DFT results

Within GGA-PBEsol, tetragonal MoCoNi2Al2 (space group I4/mmm, No. 139) is found to have a density of states within about 0.4 eV of the Fermi energy of 0.699 states/eV per atom, a spin polarisation near the Fermi level of -0.65 %, a GH of 83.95 GPa, an aggregate Young's modulus Y (VRH) of 221.1 GPa, a highest zone-center phonon frequency of the computed cell of 398.9 cm^-1 and a max. atomic spin moment ms of 0.233 μB. Within RPA@r2SCAN, cubic HfAuAl (space group F-43m, No. 216) is found to have an E_f of -0.50 eV/atom.